Calculated properties

Task: estimate the HSE06 result for LiICl₂ in P6₃/mmc, no. 194.
Answer: enthalpy of formation -1.02 eV atom⁻¹

Task: estimate the r2SCAN+D3(BJ)-ATM result for fluorite-type LuH₂ in Fm-3m, no. 225.
Answer: enthalpy of formation -0.80 eV atom⁻¹
Experiment gives it a formation enthalpy of -49.5 kcal/mol (from dissociation pressures).

Task: estimate the r2SCAN+SOC result for Cs₂ZnSnTe₄ in I-42m, no. 121.
Answer: enthalpy of formation -0.80 eV atom⁻¹

Task: estimate the PET-OMat-S (machine-learned potential) result for BaPdP in P-6m2, no. 187.
Answer: enthalpy of formation -0.93 eV atom⁻¹

Q: What does SCAN+rVV10 give for MgIrZn in Imma, no. 74 (remark: doubtful: it includes the strain energy of another functional's geometry)?
A: The enthalpy of formation is -0.41 eV atom⁻¹.

Task: estimate the PET-MAD-S 1.6 (machine-learned potential) result for TlSbBr6 in C2/m (remark: doubtful: it relaxed to a cell whose proportions differ from the given one's by over 8%).
Answer: enthalpy of formation -0.75 eV atom⁻¹

Q: What does PBEsol give for BaYAgS₂Te in Cmcm, no. 63?
A: The enthalpy of formation is -1.51 eV atom⁻¹.

Q: What does SevenNet-0 (machine-learned potential) give for Sr₃AsBi in Pmmn, no. 59?
A: The enthalpy of formation is -1.04 eV atom⁻¹.

Q: What does r2SCAN give for Mn2FeSn in F-43m?
A: The enthalpy of formation is 0.13 eV atom⁻¹.

Task: estimate the AM05 result for Ni3Sn in I4/mmm.
Answer: enthalpy of formation -0.23 eV atom⁻¹
When Ni3Sn (P63/mmc) is measured, the formation enthalpy is -97.3 kJ/mol (298 K).

Task: estimate the PBEsol result for double perovskite Sr2AlTaO6 in Fm-3m.
Answer: enthalpy of formation -3.18 eV atom⁻¹

Task: estimate the PBEsol result for TiTa₂VC₂ in Pm, no. 6.
Answer: enthalpy of formation -0.62 eV atom⁻¹